* SrMgO2 (P4/nmm): HSE06 average volume per atom 13.7 Å³ per atom
* Co2Ga2Ge (P-3m1): r²SCAN+rVV10 average volume per atom 13.2 Å³ per atom
* Ru3NbN4 (Pm-3m): PBEsol average volume per atom 9.9 Å³ per atom
* Ga4N3As (P3m1): optB86b-vdW average volume per atom 14.0 Å³ per atom
* AgHg2InSe4 (I-42m): HSE06 average volume per atom 28.8 Å³ per atom
* Sb4AsPS4 (Cm): HSE06+D3(BJ) average volume per atom 22.0 Å³ per atom
* HgBe4Se2Te3 (R3m): PBEsol average volume per atom 22.1 Å³ per atom
* Cs2TeCl2Br4 (I4/mmm): r2SCAN average volume per atom 36.0 Å³ per atom